Computed values

LDA run on monoclinic C14H8S2 [P21/c] finished: mh* (harmonic average over directions) = 2.789 m₀
SCAN run on hcp copper [P63/mmc], biaxial ε∥ = +4.5%, (0001) plane finished: DOS near EF (about ±0.2 eV) = 0.306 states/eV per atom, average Fermi velocity = 9.994 10⁵ m/s
HSE run on tetragonal U2N2Te [I4/mmm], [100], [001] shear strain component = +3.6% finished: magnetic moment = 0.80 μB/atom
PET-OMat-S (machine-learned potential) run on hexagonal Mo2Co3Ni3 [P-6m2] finished: Hill-averaged shear modulus GH = 109.0 GPa, aggregate Young's modulus Y (VRH) = 283.9 GPa, second-order elastic constant C11 = 394.8 GPa, second-order elastic constant C12 = 168.1 GPa, second-order elastic constant C13 = 149.9 GPa, second-order elastic constant C33 = 422.4 GPa
GGA-PBEsol run on tetragonal CrMnPt4Al2 [P4/mmm] (remark: not the ground state) finished: calculated density = 13.78 g/cm3, average nearest-neighbor distance = 2.677 angstrom, unit-cell edge length a = 3.975 angstrom, lattice constant c = 7.179 angstrom, ⟨d⟩ from the Pt site to its 8 NNs = 2.678 angstrom
GGA-PBEsol run on IrCoAl2 [P4/mmm] finished: formation energy per atom = -0.79 eV per atom
LDA run on MgSn2I6 [C2/m] (remark: doubtful: it includes the strain energy of another functional's geometry) finished: formation energy per atom = -1.02 eV per atom
r²SCAN run on monoclinic Ru7Sn3 [C2/m] finished: formation energy per atom = 0.19 eV per atom
r2SCAN+rVV10 run on tetragonal Co2Ag3Al3 [P4/mmm], at a pressure of 7.5 GPa finished: DOS near EF (about ±0.2 eV) = 0.344 states/eV per atom, electron spin polarization in an energy window around EF = -14.04 %, largest atomic spin magnetic moment = 1.107 μ_B
r²SCAN run on hexagonal RePt5 [P-62m] finished: DOS near EF (about ±0.2 eV) = 1.189 states/eV per atom
r²SCAN run on orthorhombic VFeAs2 [Pmc21] finished: volume = 14.8 Å3/atom
MACE-MPA-0 (machine-learned potential) run on rhombohedral Ag4Al [R-3m] finished: incompressibility = 79 GPa
r2SCANh run on monoclinic CaV2O2F8 [C2/m], at a pressure of 1 GPa finished: theoretical lowest direct bandgap = 4.504 eV
GGA-PBEsol run on KLaTi2O6 [Amm2], on the lattice of KLaZr2O6 finished: mh* (harmonic average over directions) = 1.429 m₀
rev-vdW-DF2 run on triclinic ordered HgSe0.75S0.25 [P-1] finished: volume = 26.7 Å3/atom
GGA-PBEsol run on LuPd4 [I4/m] (remark: without LO-TO splitting) finished: highest Γ-point phonon frequency = 186 cm-1
vdW-DF2 run on monoclinic Cr2Pd3Pt5 [Pm], nonmagnetic calculation (remark: doubtful: it includes the strain energy of another functional's geometry) finished: energy relative to the FM-initialized state = 764.6 meV per Cr atom
rVV10 run on triclinic C6H4ClN3 [P-1] finished: formation energy per atom = -0.02 eV per atom
r²SCAN run on tetragonal Hf4MoGe3 [I4/mcm] finished: volume = 17.9 Å3/atom
rev-vdW-DF2 run on orthorhombic osmium tetrachloride [Cmmm] finished: largest atomic spin magnetic moment = 1.272 μ_B
GGA-PBEsol run on LaYScAlO6 [R3], -1.5% uniaxial strain along [11-20] finished: volume = 12.2 Å3/atom
HSE run on rhombohedral ZnIrF6 [R-3] finished: theoretical Eg = 2.11 eV
SevenNet-0 (machine-learned potential) run on cubic V6NiGa [Pm-3] (remark: without LO-TO splitting) finished: highest Γ-point phonon frequency = 211 cm-1
MS2 run on chalcopyrite magnesium germanium phosphide, at a pressure of 1.5 GPa finished: volume = 21.6 Å3/atom